Compound; Space group; Theory; Remark; E_mix (ref. Fe3NiB2 and Co3NiB2, both Fmm2) [meV atom⁻¹]
monoclinic B2CoFe2Ni; #8; PBE; doubtful: it includes the strain energy of another functional's geometry; 3.369